Computed values

When a neutral Pd vacancy defect (Vac_Pd) in ThPdPb [F-43m, no. 216] (vs. pure elements, 24 atoms/cell) is calculated with r2SCAN+rVV10+SOC, the formation energy is 1.86 eV.
We ran GGA-PBEsol on a (100) slab of BaTiPt [P4/nmm, no. 129] (11.3 Å slab) and found that its theoretical band gap is 0.00 eV.
When Cu substituting for Pt (Cu_Pt) in RhPtNiGa [F-43m, no. 216] (1 out of 8) is calculated with MACE-MPA-0 (machine-learned potential), the substitution energy is 0.53 eV.
When a (11-20) slab of PtNi2Si3 [R3m, no. 160] (5.6 Å slab) is calculated with HSE12, the density of states within about 0.2 eV of the Fermi level is 0.232 states/eV per atom.
We ran GGA-PBEsol on a (11-20) slab of RuNi2Cu [R3m, no. 160] (3.8 Å slab) (remark: doubtful) and found that its net magnetic moment is 0.35 μB per atom.
When the (010) surface of Na2CrF4 [P21/c] (9.4 Å film) is calculated with SCAN+rVV10, the electron affinity is 1.27 eV.
When Mo substituting for Ti (Mo_Ti) (3-fold site) in Hf4Ti4C5 [R3m, no. 160] (25% Mo substitution) is calculated with mBEEF, the density of states within about 0.4 eV of the Fermi level is 0.333 states/eV per atom.
We ran r²SCAN on Ti substituting for Mg (Ti_Mg) in wurtzite magnesium telluride [P6_3mc, no. 186] (1 out of 24) and found that its net spin moment of the cell is 2 μB and its largest spin moment on one atom is 1.713 μB.
We ran WC on TiSnGe2O8 [Immm, no. 71] (remark: doubtful: it includes the strain energy of another functional's geometry) and found that its formation energy is -1.94 eV per atom.
When a neutral Mo-on-Ta antisite defect (Mo_Ta) in TaNb2W4Mo [Pmmm, no. 47] (vs. pure elements, 32 atoms/cell) is calculated with HSE (remark: doubtful: it includes the strain energy of another functional's geometry), the formation energy is -0.06 eV.
When YInSe3 [P2_1/m, no. 11] is calculated with r²SCAN, the lattice constant a is 7.324 Å, the lattice constant b is 4.182 Å, the lattice constant c is 10.71 Å, the density is 4.722 g/cm³, the mean distance to the nearest neighbour is 2.658 Å and the β of the conventional cell is 109.2 °.
We ran r²SCAN on Sn3GeCSi7 [Cm] (remark: doubtful: it includes the strain energy of another functional's geometry) and found that its formation energy is 0.25 eV per atom.
When a neutral Si-on-Al antisite (4-fold site) in Sr2Pt4Al3Si [C222] (30-atom cell, from the pure elements) is calculated with HSE (remark: doubtful: it includes the strain energy of another functional's geometry), the formation energy is 0.29 eV.
We ran LAK on a sheet of Sb2Te3 and found that its ionization potential is 5.11 eV.
We ran r2SCAN+D3(BJ) on a (11-20) slab of Cu3Al4 [R-3m, no. 166] (7.0 Å slab) and found that its work function is 4.42 eV.
When Ge substituting for In (Ge_In) (next to 1 As and 3 P) in In2Ga4PAs5 [P3m1, no. 156] (1 out of 8) is calculated with GAM (remark: doubtful), the substitution energy is 0.73 eV.